Calculated properties

We ran r2SCAN meta-GGA on BaCdPb (P-6m2) and found that its K_0 is 30 GPa.
We ran r2SCAN meta-GGA on Li3GdSb2 (P-3m1) and found that its K_0 is 46 GPa.
When Ti6AgAu (P4/mmm) (no spin) is calculated with r2SCAN meta-GGA, the K_0 is 127 GPa.
We ran DFT (PBE) on Ta2C (Pnnm) (no spin) and found that its K_0 is 262 GPa.
We ran r²SCAN+rVV10 on CsEuGeS4 (P21) and found that its K_0 is 24 GPa.
We ran r2SCAN meta-GGA on SrTiGeO5 (Cc) and found that its K_0 is 114 GPa.
When InIrF6 (Fm-3m) is calculated with r2SCAN meta-GGA, the K_0 is 111 GPa.
When Yb3Mg3Ga2Ge (P-62m) is calculated with r2SCAN meta-GGA, the K_0 is 52 GPa.
We ran r2SCAN meta-GGA on Gd6Tl2BN (Fm-3m) and found that its K_0 is 72 GPa.
We ran r2SCAN meta-GGA on IrHg (P4/mmm) and found that its K_0 is 186 GPa.
When MgGeO2(OH)2 (P21/c) is calculated with r²SCAN+rVV10, the K_0 is 175 GPa.
We ran r²SCAN+rVV10 on Ruddlesden-Popper Sr2TiO4 (I4/mmm) and found that its K_0 is 144 GPa.
When TiCrGe (I4/mmm) is calculated with r2SCAN meta-GGA, the K_0 is 122 GPa.
We ran r2SCAN meta-GGA on SrOs2Ge2 (I4/mmm) and found that its K_0 is 103 GPa.
We ran DFT (PBE) on CrIrO4 (P-421m) and found that its K_0 is 242 GPa.
We ran r²SCAN+rVV10 on orthorhombic V2O5 (Pmmn) and found that its K_0 is 79 GPa. In the lab, V2O5 (Pmmn) shows a bulk modulus of 50 GPa.